Simulation summary

[DFT-HSE06] Eu3Sc2Sb3O14 (space group No. 8): computed Eg = 0.21 eV
[DFT-r2SCAN] Y6In2BO (space group No. 225): n(Y 4d) per atom summed over filled states = 1.9, occupied Y 4d band center relative to the Fermi level = -1.97 eV, n(In 5s) per atom summed over filled states = 1.2, occupied In 5s band center relative to the Fermi level = -5.61 eV, n(In 5p) per atom summed over filled states = 2.6, occupied In 5p band center relative to the Fermi level = -1.60 eV